* h-BN (monolayer, free-standing), defect: S_N: rev-vdW-DF2 (remark: depends on the cell's size; not checked against measurements) formation energy when neutral (from α-S and N2 gas) 4.78 eV
* P on Se's site in free-standing monolayer 2H-MoSe2: rev-vdW-DF2 (remark: not checked against measurements) formation energy when neutral (from black P and solid Se) 1.42 eV
* N_S in the top S plane paired with the nearest-site N_S in the bottom plane of free-standing ML 2H-WS<sub>2</sub>: DFT-HSE06 (remark: a lower bound, as the guest's own compounds aren't counted; not checked against measurements) formation energy when neutral (W-rich, with N from N2 gas) 1.11 eV, formation energy when neutral (S-rich, with N from N2 gas) 3.85 eV
* interstitial C inside the layer in free-standing monolayer 2H-WSe2: rev-vdW-DF2 (remark: the same atoms are lower as another defect; not checked against measurements) formation energy when neutral (from graphite) 3.45 eV